Within ωB97M-V/SMD//B3LYP-D4 with no outer waters, the triply charged cation [Y(NH2OH)(H2O)7]³⁺ in water (square antiprismatic, singlet, ligand bound by 1 O on N, protonated at amine N; ligand, in any protonation state: hydroxylamine) is found to have a Wiberg bond order from Y to the ligand's O on N of 0.50, a lowest Y–H2O bond order (Wiberg) of 0.28 and a max. WBI(Y–OH2) of 0.32. Within unimolecular rate theory on r2SCAN-D4//PBE0-D3(BJ), gaseous Mo(CH2CHCH2)Cp(CO)2 (10 Pa in 100 Pa of N2) (remark: the same calculation in ωB97M-V missed its lab check on main-group rates; a ground state's spin is unsure) is found to have a log₁₀ k_uni,tot (s⁻¹), upper bound for one-step decomposition at T = 100 °C of -13.6, a log₁₀ k_uni,tot (s⁻¹), upper bound for one-step decomposition at T = 200 °C of -6.8, a log₁₀ k_uni,tot (s⁻¹), upper bound for one-step decomposition at T = 300 °C of -2.4, a log₁₀ k_uni,tot (s⁻¹), upper bound for one-step decomposition at T = 400 °C of 0.7 and a temperature at which the upper bound on the total single-step unimolecular decomposition rate constant reaches 0.01 s⁻¹ of 310 °C. Within LAK on r2SCAN geometries, a Zn atom (bonded to 4 O; 3.08 Å from the defect) at an O vacancy holding one H (charge +1; as H on metal; the missing O was bonded to 1 Ga and 3 Zn; nearest metals Ga at 1.8 Å, Zn at 1.9 Å, Zn at 2.9 Å, Zn at 3.1 Å and Ga at 3.3 Å) in amorphous InGaZnO4 (cooled at 3 K/ps) (remark: such values missed their lab check; a learned potential made the glass; includes a lasting rearrangement of the glass) is found to have a C_Q(⁶⁷Zn) of -22.4 MHz. Within r²SCAN, a Ga atom (bonded to 5 O; 2.80 Å from the defect) at interstitial H (charge -1; as H on metal; nearest metals Ga at 1.6 Å, Ga at 2.1 Å, Ga at 2.8 Å, Ga at 2.8 Å and Ga at 3.5 Å) in amorphous Ga2O3 (remark: such values missed their lab check; a learned potential made the glass; usually not the lowest form at this charge) is found to have a quadrupole interaction constant C_Q of the ⁷¹Ga nucleus of -16.3 MHz and an asymmetry ηQ of the quadrupole coupling tensor of 0.65. A Ga atom (bonded to 4 O; 3.02 Å from the defect) at interstitial H (charge -1; as a hydroxyl; nearest metals Ga at 2.5 Å, Ga at 2.5 Å, Zn at 2.5 Å, Zn at 2.6 Å and Zn at 2.8 Å) in amorphous Ga-Zn oxide (Ga:Zn = 1:1) was studied in HSE06 on r2SCAN geometries (remark: such values missed their lab check; a learned potential made the glass; metals trap two of the electrons, and in HSE06 such forms are almost never as stable as charge +1), where its quadrupole interaction constant C_Q of the ⁷¹Ga nucleus equals -7.7 MHz. Within CCSD(T)//PBE0-D3(BJ), the gas-phase reaction BCl3(C2H4) → BCl3 + C2H4 (remark: a ligand is only loosely held) is found to have a bond dissociation enthalpy at 298 K of 6.2 kJ/mol. *SiCl(CH3)3 → *Si(CH3)3 + *Cl over Co(0001) was studied in harmonic transition-state theory on rev-vdW-DF2 (remark: this method missed its lab check on barriers), where its 200 °C forward rate constant, log10(k/s⁻¹) equals 5.5, its 300 °C forward rate constant, log10(k/s⁻¹) equals 6.6, its 400 °C forward rate constant, log10(k/s⁻¹) equals 7.4, its log10 of the reverse reaction rate per site in s⁻¹ at unit coverages and 300 °C equals -0.2 and its log10 of the reaction probability per gas-surface collision at 300 °C equals -4.9. Within HSE06 + one-dimensional multiphonon theory, Nb on Si's site in beta-Si3N4 (space group P63/m) (net spin 2 μB at charge -1 and 1 μB at charge -2) (remark: such values missed their lab check badly, and real capture can be far faster) is found to have an electron trapping cross-section at 300 K, direct multiphonon mechanism, trap charge -1 before capture of 2.9e-17 cm², an electron trapping cross-section at 150 K, direct multiphonon mechanism, trap charge -1 before capture of 4.6e-18 cm², an electron trapping cross-section at 450 K, direct multiphonon mechanism, trap charge -1 before capture of 6.2e-17 cm², an electron capture coefficient Cn at 300 K by direct multiphonon capture, initial charge state -1 of 3.9e-10 cm³/s and an Eσ for electron capture near 300 K, initial charge state q = -1 of 0.06 eV.